Ge3Si2C [No. 156], (11-20)-plane biaxial strain: +0.8% | DFT-PBEsol | DOS near EF (about ±0.2 eV) 0.093 states/eV per atom | ΔE vs. the undeformed cell 1.464 meV per atom | average in-plane normal stress (+ tensile, − compressive) 1.603 GPa